Task: estimate the DFT-HSE06 result for TaW(001) (P-1) (9.1 Å film) (remark: doubtful).
Answer: density of states within about 0.2 eV of the Fermi level 0.597 states/eV per atom

Task: estimate the BEEF-vdW result for CaNbO3(11-20) (R3c) (5.6 Å film).
Answer: density of states within about 0.2 eV of the Fermi level 0.596 states/eV per atom

Q: What does BLYP give for a neutral F interstitial defect in H6K2Si (Fm-3m) (36-atom cell, from the pure elements)?
A: The formation energy is -3.45 eV.

Task: estimate the DD-RSH-CAM result for Ba2VN3 (Cmcm).
Answer: theoretical widest gap near the Fermi level 2.380 eV and theoretical gap between filled and empty levels 2.380 eV

Task: estimate the DFT-r2SCAN result for Al2O3(10-10) (P6_3/mmc) (10.5 Å film).
Answer: electron affinity 3.16 eV
As measured, Al2O3 (phase not stated) has an electron affinity of 1.35 eV.

Task: estimate the DFT-r2SCAN result for Mg4MnCd3S4Te4 (Cm).
Answer: formation energy -1.01 eV per atom

Q: What does DFT-PBEsol give for a neutral Pt monovacancy in Pd3Pt3Ti2 (P6_3/mmc) (48-atom cell, from the pure elements)?
A: The formation energy is 2.67 eV.

Task: estimate the DFT-PBEsol result for a neutral C monovacancy in CGeSi (P-3m1) (24-atom cell).
Answer: density of states within about 0.4 eV of the Fermi level 0.202 states/eV per atom

Task: estimate the DFT-HSE06 result for a neutral native S interstitial in LaNiS3Sc (P2_1/m) (24-atom cell, from the pure elements) (remark: doubtful: it includes the strain energy of another functional's geometry).
Answer: formation energy 0.53 eV

Task: estimate the DFT-HSE06 result for GeNSc6Sn (F-43m) (remark: doubtful: it includes the strain energy of another functional's geometry).
Answer: formation energy -0.85 eV per atom

Q: What does TASK give for CaLa2Zn (P4mm)?
A: The density of states within about 0.4 eV of the Fermi level is 1.034 states/eV per atom.

Q: What does optB88-vdW give for Br replacing Te in tetradymite (Bi2STe2) (R-3m) (1 in 14) (remark: doubtful: it includes the strain energy of another functional's geometry)?
A: The substitution energy is -0.55 eV.

Q: What does DFT (LDA) give for CsLi2Sb(100) (Pmmn) (14.3 Å film)?
A: The ionization potential is 3.15 eV.

Task: estimate the DFT-r2SCAN result for a (110) surface slab of IrNbTiV (about 13 Å thick).
Answer: work function 4.46 eV

Q: What does DFT (LDA) give for YMn3Al4O12 (Im-3) (remark: not the ground state; doubtful: it includes the strain energy of another functional's geometry)?
A: The formation energy is -2.94 eV per atom.

Q: What does DFT (LDA) give for Po2Rb3Se2Ta (Fmm2)?
A: The mean electron effective mass is 0.83 electron masses.

Q: What does r²SCAN+D3(BJ) give for ordered SnS1.25Te0.75 (P3m1)?
A: The lattice constant a is 3.818 Å and the lattice constant c is 24.94 Å.

Q: What does DFT-HSE06 give for fluorite CaF2(311) (21.2 Å film)?
A: The theoretical band gap is 7.60 eV.
Experimentally, bulk CaF2 (fluorite, Fm-3m) has a band gap of 12.0 eV.

Q: What does SevenNet-0 (machine-learned potential) give for a neutral Nb monovacancy in Co3IrNb2 (P6_3/mmc) (36-atom cell, from the pure elements)?
A: The formation energy is 2.42 eV.

Task: estimate the M11-L result for CuS2Zn (P-4m2).
Answer: theoretical band gap 0.00 eV

Task: estimate the r²SCAN+rVV10 result for a 2D form of AsP5 (Cm) (1 layer) (remark: doubtful: it includes the strain energy of another functional's geometry).
Answer: formation energy 0.13 eV per atom

Q: What does PBEsol+SOC give for Co4TaZr (F-43m)?
A: The largest spin moment on one atom is 0.332 μB and the largest orbital moment on one atom, in size is 0.029 μB.

Q: What does HSE06+D3 give for a sheet of MgAu2F8 (C2/m) (2 layers)?
A: The theoretical band gap is 4.01 eV.

Q: What does DFT-r2SCAN give for a neutral native Hf interstitial in Ge3HfLa2Rh4 (P-4m2) (30-atom cell)?
A: The density of states within about 0.4 eV of the Fermi level is 0.551 states/eV per atom.